## Fe₄CoAl, film, in (110) orientation,, about 8 Å thick, with In for the outermost Al
GGA-PBEsol results
magnetic moment: 1.83 μB per atom